Computed values

1. Tl2Se (P-3m1), on the lattice of In2Se: MACE-MPA-0 (machine-learned potential) VRH shear modulus G 11.67 GPa, Young's modulus (Voigt–Reuss–Hill average) 31.70 GPa, elastic constant C$_{11}$ 52.57 GPa, elastic constant C$_{12}$ 20.96 GPa, elastic constant C$_{13}$ 35.72 GPa, elastic constant C$_{33}$ 51.72 GPa
2. Ga2 La1 Si2 (P$\bar{3}$m1, trigonal): optB88-vdW cell volume per atom 22.1 Å^3/atom
3. Co3 Mn1 (P$\bar{6}$m2, hexagonal): PBEsol (remark: doubtful) minimum optical phonon frequency ω$_{min}$ at the Γ point (imaginary modes negative) 133.8 cm^-1
4. A15 Cr$_{3}$Ge, ε$_{biax}$ = -4.5% in the (111) plane, all other strains zero: PBEsol (remark: doubtful: the average over energy may be far from the value at the Fermi level itself, and can even change the other way) D(E) averaged from about 0.2 eV below to about 0.2 eV above E$_{F}$ 0.671 states/eV per atom
5. Ga2 Nd1 Sb1 (P4/mmm, tetragonal): PBEsol cell volume per atom 21.6 Å^3/atom
6. Ga2 Hf6 Ni1 (P$\bar{6}$2m, hexagonal), uniaxial strain ε = -0.5% along [0001]: PET-OMat-S (machine-learned potential) cell volume per atom 19.3 Å^3/atom
7. CoGe2 (Cmce), +1.5% biaxial strain in the (100) plane: r2SCAN unit-cell parameter a 10.67 Å, b-axis lattice constant 5.683 Å, unit-cell parameter c 5.686 Å, volumetric mass density 7.864 g cm⁻³, average nearest-neighbour interatomic distance 2.463 Å, shortest bond length from Co to its first coordination sphere 2.454 Å [measured: unstrained CoGe2 (face-centered orthorhombic): density 7.5 g/cm³]
8. Al1 Cu10 Pt1 (P$\bar{6}$2m, hexagonal): PBEsol (remark: doubtful) refractive index n (λ = 589 nm) 1.802
9. ZrGe$_{2}$ (zirconium digermanide) (P4/nmm, tetragonal): OFR2 E$_{f}$ -0.39 eV atom⁻¹
10. Ba4 Hf3 O11 Ti1 (P4mm, tetragonal): r2SCAN volumetric mass density 7.647 g cm⁻³, average nearest-neighbour interatomic distance 2.220 Å, unit-cell parameter a 5.833 Å, unit-cell parameter c 8.351 Å, mean first-shell distance at the Ba site 2.904 Å
11. ordered PtS$_{0.2}$Se$_{1.6}$Te$_{0.2}$ (P3m1, trigonal): r2SCAN (remark: doubtful) D(E) averaged from about 0.4 eV below to about 0.4 eV above E$_{F}$ 0.265 states/eV per atom
12. Ca1 In2 Pb1 (P4/mmm, tetragonal): PBEsol Debye temperature Θ$_{D}$ from the average sound velocity 177.3 K
13. Ta$_{2}$O$_{5}$ (tantalum pentoxide) (C2/m, monoclinic): HSE06 electron band mass 0.72 m_0
14. Au2 C1 Ti2 (R$\bar{3}$m, rhombohedral): HSE06 minimum optical phonon frequency ω$_{min}$ at the Γ point (imaginary modes negative) 51.56 cm^-1
15. Mg3 S1 Se2 (Immm, orthorhombic): PBEsol m$_{h}$* (harmonic average over directions) 0.675 m_0, optical transition energy (median) 5.760 eV
16. Sc4AsTeSeS (Imma), Imma order with 100% unlike pairs: LDA cell volume per atom 19.5 Å^3/atom
17. C$_{22}$H$_{12}$S$_{2}$ (P2$_{1}$, monoclinic), P = 2 GPa: rMS-RPBEl electron band mass 1.94 m_0
18. MoSe$_{2}$ (molybdenum diselenide) (Pa$\bar{3}$, cubic): PBEsol+DMFT calculated VBM–CBM gap 0.00 eV [measured: MoSe2 (P63/mmc): band gap 1.1 eV (indirect)]
19. ordered Rb$_{0.5}$K$_{0.5}$Br$_{0.5}$I$_{0.5}$ (P4/mmm, tetragonal): PBEsol unit-cell parameter a 4.892 Å, unit-cell parameter c 7.034 Å, volumetric mass density 3.269 g cm⁻³, average nearest-neighbour interatomic distance 3.459 Å, shortest bond length from K to its first coordination sphere 3.459 Å, d$_{max}$ from K to its first coordination shell 3.517 Å
20. Cd1 Pb4 Se5 (I4/mmm, tetragonal), under biaxial strain of -1% in the (110) plane: r2SCAN cell volume per atom 27.9 Å^3/atom
21. ordered Cd$_{0.2}$Hg$_{0.4}$Zn$_{0.4}$S (R3m, rhombohedral): LDA (remark: doubtful: it includes the strain energy of another functional's geometry) E$_{f}$ -0.54 eV atom⁻¹
22. Co4 Ga3 Pb1 (R$\bar{3}$m, rhombohedral): r2SCAN E$_{f}$ 0.12 eV atom⁻¹
23. Au2 Co1 Ni1 Sn8 (Pmmm, orthorhombic): PBEsol cell volume per atom 22.1 Å^3/atom
24. Al1 In3 N1 Sb3 (P3m1, trigonal): r2SCAN Debye temperature Θ$_{D}$ from the average sound velocity 178.8 K
25. Al2 Mg1 Si1 Zn1 (I4mm, tetragonal), uniaxial strain ε = +1% along [110]: HSE06 calculated VBM–CBM gap 0.00 eV
26. Au2 Ga1 Rh1 Sc4 (R$\bar{3}$m, rhombohedral): MACE-MPA-0 (machine-learned potential) bulk modulus B$_{0}$ 86 GPa
27. NbB$_{2}$ (niobium diboride) (P6/mmm, hexagonal), cell parameters taken from WB$_{2}$: HSE06 Debye temperature Θ$_{D}$ from the average sound velocity 912.1 K [measured: unstrained NbB2 (P6/mmm): Debye temperature 606 K (calorimetric, low-temperature heat capacity)]
28. Ca1 Hf3 O9 Pb2 (Cmmm, orthorhombic): DSH calculated lowest direct bandgap 5.016 eV
29. Cu2 La1 Mg1 (Fm$\bar{3}$m, cubic): PBEsol cell volume per atom 19.6 Å^3/atom
30. CuAl2-type dichromium boride, uniaxial strain ε = +2% along [001]: LDA R at 589 nm 59.49 %, refractive index n (λ = 589 nm) 3.719, optical extinction coefficient at a wavelength of 589 nm 3.802, refractive index n (λ = 193 nm) 1.313, optical extinction coefficient at a wavelength of 193 nm 2.361
31. Al5 Pd3 (Pmmm, orthorhombic): MACE-MPA-0 (machine-learned potential) cell volume per atom 14.6 Å^3/atom
32. CsRbLi2Br4 (Imm2): PBEsol (remark: doubtful) m$_{h}$* (harmonic average over directions) 1.129 m_0